First-principles data

* γ-MoC (P-6m2): LDA depth of absorption at 30.4 nm by TDDFT 8.6 nm, depth of absorption at 58.4 nm by TDDFT 5.1 nm, reflectance at 30.4 nm by TDDFT 2.01 %, reflectance at 58.4 nm by TDDFT 33.3 %
* TaMoB2 (Amm2, orthorhombic): LDA depth of absorption at 30.4 nm by TDDFT 8.9 nm, depth of absorption at 58.4 nm by TDDFT 6.4 nm, reflectance at 30.4 nm by TDDFT 1.96 %, reflectance at 58.4 nm by TDDFT 39.3 %
* MgMnS4 (P21/c, monoclinic): LDA depth of absorption at 30.4 nm by TDDFT 138.9 nm, depth of absorption at 58.4 nm by TDDFT 16.9 nm, reflectance at 30.4 nm by TDDFT 0.23 %, reflectance at 58.4 nm by TDDFT 11.7 %, depth of absorption at 30.4 nm over that at 58.4 nm 8.2
* Os2AlSi (Fm-3m, cubic): r2SCAN depth of absorption at 30.4 nm by TDDFT 27.5 nm, depth of absorption at 58.4 nm by TDDFT 6.4 nm, reflectance at 30.4 nm by TDDFT 1.12 %, reflectance at 58.4 nm by TDDFT 39.0 %
* Nb2CN (R-3m, rhombohedral): LDA depth of absorption at 30.4 nm by TDDFT 5.0 nm, depth of absorption at 58.4 nm by TDDFT 5.6 nm, reflectance at 30.4 nm by TDDFT 5.94 %, reflectance at 58.4 nm by TDDFT 31.2 %
* D019 MoRh3: LDA depth of absorption at 30.4 nm by TDDFT 8.0 nm, depth of absorption at 58.4 nm by TDDFT 4.0 nm, reflectance at 30.4 nm by TDDFT 2.86 %, reflectance at 58.4 nm by TDDFT 30.2 %
* Re4Pt3 (P4/mmm, tetragonal): LDA depth of absorption at 30.4 nm by TDDFT 16.9 nm, depth of absorption at 58.4 nm by TDDFT 4.3 nm, reflectance at 30.4 nm by TDDFT 0.81 %, reflectance at 58.4 nm by TDDFT 28.1 %
* VBe4C3 (R-3m, rhombohedral): LDA depth of absorption at 30.4 nm by TDDFT 29.1 nm, depth of absorption at 58.4 nm by TDDFT 8.2 nm, reflectance at 30.4 nm by TDDFT 0.59 %, reflectance at 58.4 nm by TDDFT 30.1 %
* Li3Cl (P63/m): LDA depth of absorption at 30.4 nm by TDDFT 1227.7 nm, depth of absorption at 58.4 nm by TDDFT 41.2 nm, reflectance at 30.4 nm by TDDFT 0.02 %, reflectance at 58.4 nm by TDDFT 0.60 %, depth of absorption at 30.4 nm over that at 58.4 nm 29.8
* K2PuCl6 (C2/m, monoclinic): LDA depth of absorption at 30.4 nm by TDDFT 60.8 nm, depth of absorption at 58.4 nm by TDDFT 11.2 nm, reflectance at 30.4 nm by TDDFT 0.50 %, reflectance at 58.4 nm by TDDFT 5.3 %, depth of absorption at 30.4 nm over that at 58.4 nm 5.4
* titanium trihydride (Fm-3m, cubic): r2SCAN depth of absorption at 30.4 nm by TDDFT 11.9 nm, depth of absorption at 58.4 nm by TDDFT 10.4 nm, reflectance at 30.4 nm by TDDFT 1.13 %, reflectance at 58.4 nm by TDDFT 29.1 %
* CsGdS2 (R-3m, rhombohedral): LDA depth of absorption at 30.4 nm by TDDFT 35.6 nm, depth of absorption at 58.4 nm by TDDFT 13.9 nm, reflectance at 30.4 nm by TDDFT 0.59 %, reflectance at 58.4 nm by TDDFT 6.1 %, depth of absorption at 30.4 nm over that at 58.4 nm 2.6